First-principles data

thiospinel CuRh2S4 was studied in r2SCAN, where its resistivity ρ at 300 K equals 207 μΩ·cm. Measurements on it find a resistivity of 1585 μΩ cm (spinel, 298 K).
Within r2SCAN, LaPdGe2 (lanthanum palladium germanide) [Cmcm] is found to have a calculated density of 7.66 g/cm^3, an energy above the convex hull of competing phases of -5 meV/atom, a cohesive energy E_c of 4.83 eV/atom and a DOS at E_F of 0.33 per eV per atom.
Ca2Ag2BiAs (calcium silver bismuth arsenide) [P2_1/m] was studied in r2SCAN, where its V/N equals 24 Å3/atom.
LiCaAuGe (lithium calcium gold germanide) [F-43m] was studied in PBEsol, where its formation energy per atom equals -0.5 eV/atom.
BiSbCl4 [I4] was studied in HSE06, where its calculated electronic band gap equals 0.8 eV.
the Yb-Ga-Al compound YbGa2Al2 [I4/mmm] was studied in r2SCAN, where its V/N equals 19 Å3/atom.
Cs2PtF4 [P4/mmm] was studied in r2SCAN+rVV10, where its highest zone-centre vibrational wavenumber excluding the longitudinal-optical (LO) shift equals 535 1/cm, its strongest IR peak wavenumber equals 501 1/cm, its strength of the most intense infrared absorption line normalised to the summed strength of all lines equals 63 %, its integrated intensity of the strongest infrared band equals 490 km/mol per formula unit and its ΣI_IR/V (all modes) equals 4.71 km/mol per Å³.
Within r2SCAN, Li2V8Au3H7 [I-4m2] is found to have a max. atomic moment of 1.45 μ_B, a magnetization of 0.00 T and an absolute spin polarisation at the Fermi level of 0.0 %.
AsTe3Tl3 [P2_13] was studied in r2SCAN+rVV10, where its net magnetic moment μ equals 0.0 μB/atom.
Within r2SCAN+U, Li3CoF5 [P3] (remark: the magnetic order is undecided) is found to have a max. atomic moment of 2.64 μ_B, a magnetization of 0.14 T and an E(lowest non-FM order) − E(FM) of -8 meV per magnetic atom.
Within HSE06, Ba2Pb2Al2O7 (barium lead aluminum oxide) [P-3m1] is found to have a calculated lowest direct bandgap of 4.30 eV, a calculated density of 6.48 g/cm^3 and an energy above the convex hull of competing phases of 3 meV/atom.
La8O8SeTe3 [P4/mmm] was studied in r2SCAN, where its calculated electronic band gap equals 2.4 eV.